Computed values

[MS-B86bl] monoclinic PtSnS₂Te₂ (P2/m) (remark: doubtful: it includes the strain energy of another functional's geometry): formation energy = -0.3 eV per atom
[PBEsol] orthorhombic RbLi₂PSe₂S₂ (Fmm2): formation energy = -0.9 eV per atom
[HSE06] tetragonal Sn₂MgBeSb₄ (I-42m): formation energy = -0.1 eV per atom
[HSE06] orthorhombic Nb₂CaBaB₈ (Immm): formation energy = -0.4 eV per atom
[HSE06] tetragonal CdMgS₂ (I4₁/amd) (remark: doubtful: it includes the strain energy of another functional's geometry): formation energy = -1.1 eV per atom
[r²SCAN] hexagonal NiYSb (P6₃/mmc): formation energy = -0.9 eV per atom
[r²SCAN] monoclinic Cs₄HFBr₂ (P2/m): formation energy = -1.8 eV per atom
[MACE-MPA-0 (machine-learned potential)] Si3Ge3N8 (R-3m): formation energy = -0.5 eV per atom
[HSE06] trigonal Pd₂ZrLuSb₂ (P-3m1): formation energy = -1.0 eV per atom
[r²SCAN] cubic IrLiRb₂O₆ (Fm-3m): formation energy = -1.1 eV per atom
[HSE06] tetragonal Sn₂ZrHfTe₈ (I-4m2): formation energy = -0.4 eV per atom
[r²SCAN] monoclinic Ga₄NPAs₂ (Pm): formation energy = -0.3 eV per atom